Calculated properties

Within r²SCAN+rVV10, Xe/SiO2 (one atom on a pristine free-standing hexagonal bilayer) (at the penetration transition state) is found to have a widening of the opening (mean in-plane move of the nearest O atoms away from the guest) of 0.20 Å and a widening of the opening (mean in-plane move of the nearest Si atoms away from the guest) of 0.07 Å.